{"formula": "La2Pt4GaAl", "sg": "P-3m1", "xc": "r²SCAN", "real dielectric function ε1(633 nm)": -3.2, "imaginary permittivity ε″ at 633 nm": 9.7}
{"formula": "Fe5Y2B4", "sg": "Fmmm, orthorhombic", "xc": "r²SCAN", "real dielectric function ε1(633 nm)": 4.2, "imaginary permittivity ε″ at 633 nm": 16}